DFT results

monoclinic (P21/c) HfO2, clamped to the polar phase's (001) plane at -2% biaxial strain, in its own lowest orientation
functional: r2SCAN+rVV10
effective coordination number of Hf: 6.7
mean Hf bond length: 2.108 angstrom
effective coordination number of O: 3.4
mean O bond length: 2.107 angstrom

P42/nmc tetragonal modification of Hf0.5Zr0.5O2, coherent with the (101) plane of the polar phase at +3% biaxial strain, in its own most stable orientation, one SQS supercell (Hf16Zr16O64)
functional: r2SCAN+rVV10
remark: the tetragonal cell is distorted, and is tetragonal only on average
effective coordination number of Hf: 6.3
mean Hf bond length: 2.122 angstrom
effective coordination number of Zr: 6.5
mean Zr bond length: 2.145 angstrom
effective coordination number of O: 3.3
mean O bond length: 2.138 angstrom